Simulation summary

Mg3Cd2Zn3O8 (space group Cm), neutral Mg vacancy defect (site 1 of 3), 32-atom cell by DFT-HSE06 → computed widest gap near the Fermi level 1.190 eV, computed gap between filled and empty levels 0.187 eV, net spin moment of the cell 2 μB, largest spin moment on one atom 0.490 μB
La2IrRh2Hg (space group C2/m) by DFT-r2SCAN → density of states within about 0.4 eV of the Fermi level 0.634 states/eV per atom, energy of mixing from La2Rh3Hg and La2Ir3Hg in the R-3m structure -1.783 meV/atom
alpha-gallium oxide by DFT (LDA) → energy of formation -2.2 eV/atom; vs experimental value: Ga2O3 (C2/m): formation enthalpy -1083.5 kJ/mol (298 K)
PtPd4Ag2Au2 (space group Immm) by EAM (force field) → shear modulus (Hill average) 41.52 GPa, Young's modulus (Hill average) 114.9 GPa, highest zone-centre vibration of the computed cell 177.3 cm⁻¹, energy of mixing from PtPd4Ag4 and PtPd4Au4 in the I4/mmm structure -6.285 meV/atom, Poisson's ratio (Hill average) 0.384, longitudinal speed of sound in a polycrystal 3.892 km/s
Hg2Zn3SeTe4 (space group Cm), I substituting for Te (site 3 of 4), 1 in 12 by r2SCAN+rVV10+SOC (remark: doubtful: it includes the strain energy of another functional's geometry) → substitution energy 0.8 eV
CrAu12In3 (space group P4/mmm), neutral Au vacancy defect (site 4 of 5), 32-atom cell, from the pure elements by DFT-r2SCAN → defect formation energy 0.5 eV
Heusler TiCu2Al, Fe-for-Ti substitution, 1 in 8 by PET-OMat-S (machine-learned potential) → substitution energy 1.3 eV
RuIr5 (space group Cmmm), (100) surface, 3.8 Å film by DFT-r2SCAN → mean distance to the nearest neighbour 2.560 Å, distance between the film's outermost nuclei 1.862 Å, shortest distance between two atoms 2.553 Å